Computed values

Formula, Case, Theory, Remark, Isotropic hyperfine coupling constant of ¹⁷⁷Hf [MHz], ¹⁷⁷Hf anisotropic hyperfine parameter b (A∥ = a + 2b) [MHz]
baddeleyite-type HfO2, "tungsten dopant on a hafnium site, charge -2, spin 1, about C1 symmetry, nucleus: Hf with 7 O at 2.01 to 2.27 Å, 3.19 Å from the atom with the most spin", HSE, hardly checked against measurements for such a metal; this charge is never the stable one; the isotropic part lacks core polarization, 10.6, 0.28